ZnPtSr (P-62m, #189), (10-10) surface plane, 12.5 Å thin film | PBEsol | surface energy 0.90 J/m2
PdNaKS2 (Cmc21, #36) | PET-OMat-S (machine-learned potential) (remark: without LO-TO splitting) | highest zone-center phonon frequency 316 cm-1
CrBaP2O7 (P-1, #2), neutral barium interstitial, 44-atom simulation cell | PBEsol | net spin moment of the cell 18 μB | largest spin moment on one atom 3.775 μB
SnZnO3 (R32, #155) | HSE06 | lattice constant a 5.263 Å | lattice constant c 14.22 Å